DFT results

[LDA] Y₂BiO₂ (I4/mmm) (remark: doubtful): DOS near E_F (about ±0.2 eV) = 0.119 states/eV per atom
[PBE] BaCd₂P₂ (P-3m1), on the lattice of BaCd2As2: K_0 = 34 GPa
[MS2] cubic BaFeO3 (Pm-3m): DOS near E_F (about ±0.2 eV) = 0.224 states/eV per atom, spin polarization near the Fermi level = -18.83 %, largest atomic spin magnetic moment = 3.013 Bohr magnetons
[PBEsol] Ni3CuIn2 (P-6m2): a-axis lattice constant = 4.269 Å, c-axis lattice parameter = 5.218 Å, density ρ = 9.463 g/cm3, mean NN distance = 2.507 Å, shortest center-to-vertex distance in the In coordination polyhedron = 2.465 Å, d_max from In to its first coordination shell = 2.792 Å
[PBEsol] AlInO₃ (P6₃/mmc): static dielectric constant = 10.3
[MACE-MPA-0 (machine-learned potential)] Zr₃Co₃Ge₂Si (P-6): K_0 = 168 GPa
[LDA] Ti₂NbW₃Al₁₀ (P4mm), +3% biaxial strain in the (110) plane, other dimensions held: DOS near E_F (about ±0.4 eV) = 0.535 states/eV per atom, mean biaxial stress (tension positive) = 10.12 GPa
[PET-MAD-S 1.6+D3(BJ) (machine-learned potential)] CaPbHfTiO₆ (I-4), -2% biaxial strain in the (110) plane: strain energy = 12.48 meV per atom, mean biaxial stress (tension positive) = -8.413 GPa